Computed values

Crystal  Case  Functional  Remark  Peak cross-section of the O K-edge absorption (1st of 2 peaks) [Mb]  Peak cross-section of the O K-edge absorption (2nd of 2 peaks) [Mb]
a-InGaZnO4 (low density, 5.24 g/cc)  O atom (neighbours Ga at 1.79 Å (which has 4 O), Zn at 1.91 Å (4 O), Zn at 1.96 Å (4 O)), no defects, quench #1, broadening = 1 eV, energy calibrated to expt. ZnO peak  LAK with a full core hole on r2SCAN geometries  not checked against measurements; a learned potential made the glass  0.96  1.06